Calculated properties

Compound, Space group, System, Theory, Remark, Result
Al-terminated γ-TiAl(110) surface reaction TiCl4* + Al(N(CH3)2)3* → TiCl3* + Al(N(CH3)2)3Cl*, -, -, r2SCAN+rVV10//rev-vdW-DF2, the same calculation in rev-vdW-DF2 missed its lab check; the slab's lower magnetic state isn't used, activation barrier from the separately adsorbed reactants 1.18 eV
"SiBr4/Si(100)-p(2×2), clean surface with buckled dimers", -, associative (non-dissociative) adsorption at 0.85 nm⁻², r2SCAN+rVV10, "at best metastable, as a reacted form is lower in r2SCAN+rVV10", shortest bond from adsorbate Br to surface Si 2.99 Å; largest change in Br-Si bond length on adsorption 0.037 Å
ZnSe (zinc selenide), -, "substitutional Ni impurity at the Zn site (NiZn), spin-polarized, total moment 2 μB at charge state 0 and 1 μB at charge state -1", DD-r2SCAN, "such barriers missed their lab check, and real ones can be far lower", classical capture barrier from the configuration-coordinate curves (electron capture at charge 0) 0.25 eV; Marcus capture barrier (electron capture at charge 0) 0.22 eV
SiMe2Cl2 adsorbed on bare α-Al2O3(0001), -, "coverage 0.73 per nm², reacted: split into SiC2H6Cl (on O) and Cl (on Al), 1 Si-Cl bond opened", HSE06-D3//r2SCAN+rVV10, not checked against measurements; other products may be lower, reactive adsorption energy from the gas (negative if exothermic) -2.34 eV
an O vacancy holding one H in amorphous In-Ga-Zn oxide (In:Ga:Zn = 1:2:1), -, "charge +1, with H bonded to Zn at 1.74 Å, In at 1.94 Å, and 2.57 Å from the nearest O", r2SCAN meta-GGA, a learned potential made the glass; this method's wavenumbers just missed their lab check, highest harmonic wavenumber of H 1369 cm-1; Bader charge of H -0.47 e
clean NiSi(010) slab (Miller indices referred to the Pnma cell with b shortest), -, "surface Si atom (bonded to 3 Ni, and to F and N of the adsorbate; 0.3 Å above the adsorbate-free surface's top heavy atom) beside reacted NF3 (split into N (on Ni and Si) and 3 × F (on Si)), 0.89 nm⁻² coverage", RPBE ΔSCF on r2SCAN+rVV10 geometries, "its lab check passed, but had no case like this; the thin slab distorts; the surface is metastable, as it has a lower form; other products may be lower", "core-level Si 2p3/2 binding energy (from the Fermi level, calibrated to one measured line) 100.53 eV; core-level Si 2p3/2 binding-energy shift (relative to the substrate's own line) 0.85 eV"
Zr3Rh5, No. 63, "relaxed using the r2SCAN functional, b the shortest axis and a the longest", r2SCAN with spin–orbit coupling + Boltzmann transport with a constant relaxation time, the same calculation in r2SCAN missed its lab check on Hall coefficients for a constant mean free path; a component's sign depends on the scattering that is assumed, ordinary weak-field Hall coefficient at 295 K (negative if electron-like) (field along a) 4.82 ×10⁻¹⁰ m³/C; ordinary weak-field Hall coefficient at 295 K (negative if electron-like) (field along b) 2.03 ×10⁻¹⁰ m³/C; ordinary weak-field Hall coefficient at 295 K (negative if electron-like) (field along c) 3.14 ×10⁻¹⁰ m³/C; ordinary weak-field Hall coefficient at 295 K (negative if electron-like) (averaged over directions) 3.33 ×10⁻¹⁰ m³/C
methylated amorphous SiO2 with 2.8 Si-CH3/nm² and 1.4 OH/nm² (model of SiOCH), -, "reaction O-H* + RuCp2 → O-Ru(C5H5)* + CpH (RuCp2 = bis(cyclopentadienyl)ruthenium), 10 Pa gas pressure, 1.45 nm² cell", transition-state theory on rev-vdW-DF2//r2SCAN+rVV10, not checked against measurements; one patch of a glass that a learned potential made; the slab may have a lower form, Arrhenius activation energy of desorption of the gaseous product (250 °C) 1.37 eV; log10 of the rate constant of desorption of the gaseous product in s⁻¹ (250 °C) 5.4
"reactant-side complex (gas-phase oxidative addition, RhCl(PF3)2 + NH3 → RhH(NH2)Cl(PF3)2)", -, spin multiplicity 1, ωB97M-V//ωB97X-D3(BJ), not checked against measurements, enthalpy at 298 K relative to the separated reactants -150.5 kJ/mol
gas-phase reaction Lu(NEt2)3 → LuH(NEt2)2 + EtN=CHMe, -, -, transition-state theory on r2SCAN-D4//PBE0-D3(BJ), not checked against measurements; the saddle lies below the separated products, log10 of the high-pressure rate constant in s⁻¹ (200 °C) 0.4; log10 of the high-pressure rate constant in s⁻¹ (300 °C) 3.9; log10 of the high-pressure rate constant in s⁻¹ (400 °C) 6.5
β-Si3N4(0001) with 6.0 NH2 and 6.0 NH per nm², -, "surface N atom (bonded to 2 Si, and to Zr of the adsorbate; 1.4 Å below the adsorbate-free surface's top heavy atom) beside the adsorbed product of the step N-ZrCl3* + NH3 → N-ZrCl2(NH2)* + HCl (earlier: ZrCl4 binds at N-H and loses Cl as HCl), coverage 0.67 per nm²", HSE06 ΔSCF on r2SCAN+rVV10 geometries, "its lab check passed, but had no case like this; the product may have lower forms", "core-level N 1s binding energy (from the vacuum level of the adsorbate-free surface, calibrated to one measured line) 399.72 eV; core-level N 1s binding-energy shift (relative to the substrate's own line) -0.72 eV"
RuCl2(CO)2/RuAl(100) (Al-terminated), -, -, rev-vdW-DF2, -, net Bader charge on the adsorbate -3.63 e; work function change on adsorption (one adsorbate per 1.07 nm²) 1.55 eV; highest harmonic wavenumber of the adsorbate 1981 cm-1